Computed values

Task: estimate the HSE06-D3(BJ)//r2SCAN+rVV10 result for the etch step (*Ge)SiHF2 → *GeH + SiF2(g) (SiF2 leaving) on Ge(111) surface with each topmost Ge atom bonded to one H atom (1.25 nm² cell) (remark: its k-points omit Γ, so the gap may be too wide).
Answer: calculated gap of the thin slab with its surface states (before the step) 1.82 eV, highest occupied level of the slab (before the step, relative to vacuum) -5.10 eV, lowest unoccupied level of the slab (before the step, relative to vacuum) -3.28 eV, calculated gap of the thin slab with its surface states (at the transition state) 1.72 eV, calculated gap of the thin slab with its surface states (after the step, with any gaseous product gone) 1.82 eV and highest occupied level of the slab (after the step, with any gaseous product gone, relative to vacuum) -4.87 eV

Q: What does HSE06-D3(BJ)//r2SCAN+rVV10 give for the reaction O-H* + O-BF2* → (O)2BF* + HF (later ligand exchange; following O-H* + BF3 → O-BF2* + HF; the grafted B is bonded to one O and one OH of the surface) on amorphous SiO2 with 4.1 OH per nm² (1.45 nm² cell) (remark: one patch of a glass that a learned potential made)?
A: The calculated gap of the thin slab with its surface states (before the step) is 7.47 eV, the highest occupied level of the slab (before the step, relative to vacuum) is -9.83 eV, the lowest unoccupied level of the slab (before the step, relative to vacuum) is -2.36 eV, the calculated gap of the thin slab with its surface states (at the transition state) is 7.32 eV, the calculated gap of the thin slab with its surface states (after the step, with any gaseous product gone) is 7.44 eV and the highest occupied level of the slab (after the step, with any gaseous product gone, relative to vacuum) is -9.06 eV.

Task: estimate the HSE06-D3(BJ)//r2SCAN+rVV10 result for the etch step (*Si)2(*SiH)SiH + OH(g) → (*Si)2(*SiH)Si• + H2O(g) (OH• taking H) on H/Si(100)-(2×1) with H-Si-Si-H dimers (1.18 nm² cell) (remark: its k-points omit Γ, so the gap may be too wide).
Answer: calculated gap of the thin slab with its surface states (before the step) 2.12 eV, highest occupied level of the slab (before the step, relative to vacuum) -5.50 eV, lowest unoccupied level of the slab (before the step, relative to vacuum) -3.38 eV, calculated gap of the thin slab with its surface states (after the step, with any gaseous product gone) 1.47 eV, highest occupied level of the slab (after the step, with any gaseous product gone, relative to vacuum) -5.30 eV and lowest unoccupied level of the slab (after the step, with any gaseous product gone, relative to vacuum) -3.83 eV

Q: What does HSE06-D3(BJ)//r2SCAN+rVV10 give for the etch step (*Ge)2(*SiH)Ge• + Cl2(g) → (*Ge)2(*SiH)GeCl + Cl(g) (the dangling bond taking Cl from Cl2) on dimerized Si₀.₅Ge₀.₅(100)-(2×1) with all dimer atoms singly capped by hydrogen (1.22 nm² cell) (remark: its k-points omit Γ, so the gap may be too wide; one random arrangement of the alloy)?
A: The calculated gap of the thin slab with its surface states (before the step) is 1.24 eV, the highest occupied level of the slab (before the step, relative to vacuum) is -5.15 eV and the lowest unoccupied level of the slab (before the step, relative to vacuum) is -3.92 eV.